ωB97X-D3(BJ) run on gaseous Co(SiH3)Cp finished: magnitude of the dipole moment = 3.25 D
hybrid DFT (HSE06) run on C vacancy near the interface of SiO2 on 4H-SiC(11-20), 0.8 Å into the 4H-SiC from interface 2, at a site bonded to 1 O + 3 Si (remark: one site in one model; the defect moves or rebonds away from this site; this method missed its lab check) finished: Fermi contact coupling of 29Si at the atom carrying the most spin, charge state +1 = -794.7 MHz
transition-state theory on ωB97M-V//PBE0-D3(BJ) run on gas-phase reaction In(OEt)3 → In(OH)(OEt)2 + C2H4 (remark: not checked against measurements) finished: log10 k∞ (s⁻¹) at 200 °C = -14.5, log10 k∞ (s⁻¹) at 300 °C = -9.5, log10 k∞ (s⁻¹) at 400 °C = -6.0
DFT (PBEsol) run on P42/nmc tetragonal Hf0.75Zr0.25O2, Ba on 3.12% of cation sites, compensating O vacancies on 1.56% of O sites, stress-free, one quasi-random Hf23Zr8BaO63 cell (remark: not checked against measurements; the tetragonal cell is distorted, and is tetragonal only on average) finished: mean high-frequency relative permittivity = 5.25
transition-state theory on r2SCAN+rVV10 run on a-Si3N4 surface bearing 4.3 NH2 groups and 4.3 NH groups per nm², reaction [C5H9O2]* + MoCl5 → Cl* + [C5H9O2]MoCl4 at a full inhibitor layer of pivalic acid (bound by tBuCOOH + NH2* → C5H9O2* + NH3; 3.4 per nm²), less one molecule per cell,, 1.16 nm² cell, gas at 10 Pa (remark: not checked against measurements; its edge-sharing tetrahedra may be unusually reactive; one patch of a glass that a learned potential made; the slab has a lower form; with estimated vibrations) finished: log10(A / s⁻¹) for the reaction from the adsorbed state at 400 °C = 13.2, base-10 logarithm of the unimolecular rate constant from the adsorbed state in s⁻¹ at 400 °C = -9.0
harmonic transition-state theory on r2SCAN+rVV10//rev-vdW-DF2 run on bond scission in Mo(NH)F6* to give MoF6* and NH* on a β-Mo2N(001) slab terminated by Mo and N atoms (remark: the same calculation in rev-vdW-DF2 missed its lab check on barriers; may include the slab's own magnetism) finished: log₁₀ of the forward rate constant k_f (s⁻¹) at 200 °C = 6.1, log₁₀ of the forward rate constant k_f (s⁻¹) at 300 °C = 7.1, log₁₀ of the forward rate constant k_f (s⁻¹) at 400 °C = 7.8, lg(k_rev/s⁻¹) at 300 °C, site-normalised, unit coverages = -3.9
r2SCAN + a Boltzmann size-effect model run on tetragonal zirconium trialuminide, averaged over orientations, single crystal with fully diffuse surfaces, D023 structure (remark: not checked against measurements; its bulk resistivity comes from a calculation that missed its lab check) finished: 295 K resistivity of a 5 nm-thick film = 30.3 μΩ·cm, 295 K resistivity of a 10 nm-thick film = 21.2 μΩ·cm, 295 K resistivity of a 20 nm-thick film = 16.1 μΩ·cm, 295 K resistivity of a 50 nm-thick film = 12.9 μΩ·cm
optB88-vdW//rev-vdW-DF2 run on dissociation of adsorbed C2H6 into 2 adsorbed CH3 on Mo(110) (remark: not checked against measurements) finished: surface reaction energy ΔE, each adsorbate in its own cell = -0.74 eV
dielectric-dependent range-separated hybrid r2SCAN run on oxygen-for-selenium substitution paired with a neighbouring selenium vacancy within the same selenium sublayer of free-standing 1L 2H-WSe2 finished: stable charge state at midgap Fermi level = 0.00 e, maximum stable charge state = 0.00 e, lowest thermodynamically stable charge state = -1 e
harmonic transition-state theory on RPBE//rev-vdW-DF2 run on SiCl2SiCl3(ads) → SiCl3(ads) + SiCl2(ads) on C49-TiSi2(021) (Si termination, a < c < b) finished: log₁₀ of the forward rate constant k_f (s⁻¹) at 200 °C = 4.8, log₁₀ of the forward rate constant k_f (s⁻¹) at 300 °C = 6.2, log₁₀ of the forward rate constant k_f (s⁻¹) at 400 °C = 7.2, lg(k_rev/s⁻¹) at 300 °C, site-normalised, unit coverages = 1.8
PBE0-D3(BJ) run on gas-phase reaction CH2C(NH2)NH2 → CH2CNH + NH3 (remark: not checked against measurements) finished: enthalpy of reaction at 298 K = 109.1 kJ/mol, reaction entropy at 298 K and 1 bar = 158 J/(mol K)
binary-encounter-Bethe (BEB) theory on Hartree-Fock orbitals with an ωB97M-V threshold run on gaseous AlCl(NHMe), name: chloro(methylamido)aluminium (remark: not checked against measurements) finished: maximum total electron ionization cross section σ_max = 11.3 Å², peak position of the electron-impact ionization cross section = 68 eV
PBEsol ΔSCF on r2SCAN+rVV10 geometries run on a-SiO2 with CH3 bonded to surface Si at 4.1 groups/nm², C atom (in a molecule with no bond to the surface; bonded to 3 H and N; one of 4 alike) of intact adsorbed Zr(NEtMe)4, coverage 0.69 per nm² (remark: not checked against measurements; one small patch, and a learned potential made the glass) finished: C 1s photoemission binding-energy shift ΔE_b from the C site bonded to 3 H and N in an isolated TEMAZr molecule = -0.86 eV
optB88-vdW//rev-vdW-DF2 run on formation of AlBr2* and N(CH3)2* from Al(N(CH3)2)Br2* on the Al3Ta(110) surface terminated by aluminum (remark: the same calculation in rev-vdW-DF2 missed its lab check) finished: activation barrier relative to the adsorbed reactant = 1.11 eV, saddle-point energy with respect to the gaseous reactant = -1.72 eV
hybrid DFT (HSE06) run on 4H-carborundum, nearest-neighbor B_C–C_i pair, 4H polytype, charge 0, spin 1/2, on the quasi-cubic site of C, about Cs symmetry, nucleus: C with 4 Si at 1.84 to 1.91 Å, 2.62 Å from the atom with the most spin, mean of 2 alike (remark: this charge is never the stable one) finished: principal ¹³C hyperfine coupling constant of smallest magnitude = 17.0 MHz, ¹³C hyperfine tensor eigenvalue with the second-largest absolute value = 17.2 MHz, A(¹³C) principal value (largest in magnitude) = 25.4 MHz, core spin-polarisation contribution to the ¹³C Fermi contact term = -2.12 MHz
LAK on r2SCAN geometries run on Al-doped SiGe (F-43m, 2.2×10²⁰ cm⁻³, 0.926% of Si sites substituted), ordered alloy, periodic array of neutral dopants, at the undoped r2SCAN lattice, no spin-orbit coupling (remark: not checked against measurements) finished: zone-folding-corrected Fermi velocity ratio v_F(doped)/v_F(undoped band) = 0.98, unfolded spectral weight at the Fermi level = 93 %, relative Al weight in the band's Fermi-surface states = 1.2 %, replaced-atom character of the undoped band at the Fermi surface = 0.4 %
binary-encounter-Bethe (BEB) theory on Hartree-Fock orbitals with an ωB97M-V threshold run on gaseous SF5Cl, name: chloropentafluorosulfur (remark: not checked against measurements) finished: total electron-impact ionization cross section at 15 eV = 0.356 Å², total electron-impact ionization cross section at 20 eV = 1.29 Å², total electron-impact ionization cross section at 30 eV = 4.04 Å², total electron-impact ionization cross section at 50 eV = 7.39 Å², total electron-impact ionization cross section at 70 eV = 8.83 Å², total electron-impact ionization cross section at 100 eV = 9.48 Å²
scalar-relativistic ωB97M-V run on an isolated pair of neutral S and Cu atoms, lowest electronic state found, relative to the separate atoms (remark: not checked against measurements) finished: interaction energy at a separation of 1.1 Å = 35.74 eV, interaction energy at a separation of 1.2 Å = 21.85 eV, interaction energy at a separation of 1.3 Å = 12.67 eV, interaction energy at a separation of 1.4 Å = 6.594 eV, interaction energy at a separation of 1.5 Å = 2.624 eV, interaction energy at a separation of 1.6 Å = 0.098 eV
rev-vdW-DF2 run on reaction Mo(CH3NCH2)* → Mo* + CH3NCH2* on Si-terminated hexagonal MoSi2(10-11) (remark: this method missed its lab check; the surface itself rearranges) finished: activation barrier relative to the adsorbed reactant = 1.06 eV
r2SCAN-D4/SMD//B3LYP-D4 run on SiF2(NH2)(NHSiH3) + H3PO4 → SiH3(NH2) + SiF2(NH2)(OP(O)(OH)2) in aqueous solution, undissociated molecules at 1 mol/L in pure water, no explicit solvent (remark: checked against only a few measurements) finished: Gibbs free energy of reaction at 25 °C = -21.5 kJ/mol
HSE06 ΔSCF on r2SCAN+rVV10 geometries run on hydroxylated m-HfO2(-111) with terminal and bridging OH coverages of 2.3 and 2.3 nm⁻², surface Hf atom (bonded to 6 O and H, and to C of the adsorbate; 1.6 Å below the adsorbate-free surface's top heavy atom) beside intact adsorbed ZnEt2, coverage 0.76 per nm² (remark: its lab check passed, but had no case like this; its calibration, in a metal, may not carry over; less sure for a transition metal in a compound) finished: Hf 4f7/2 BE (vs. E_vac of the adsorbate-free surface, one-point calibration to experiment) = 21.41 eV
RPBE//rev-vdW-DF2 run on self-adsorbed atomic Rh on Rh(211), 1.07 nm² cell (remark: not checked against measurements; at best metastable in rev-vdW-DF2; a forced packing, past saturation) finished: adlayer formation energy per adsorbate at 17.8/nm², with bulk Rh as the reference state = 0.27 eV
rev-vdW-DF2 run on adlayer of tmeda on Al/Ni-terminated NiAl(110), 0.94 nm² cell, tmeda: tetramethylethylenediamine finished: Φ at 1.1 adsorbates per nm² = 3.01 eV, average Bader charge per adsorbate at a coverage of 1.1 nm⁻² = -0.21 e, Φ at 2.1 adsorbates per nm² = 3.02 eV, average Bader charge per adsorbate at a coverage of 2.1 nm⁻² = -0.14 e
DFT (r2SCAN) run on Au2LaSi2 (I4/mmm, no. 139), r2SCAN structure finished: ⟨v_F⟩ = 8.48 ×10⁵ m/s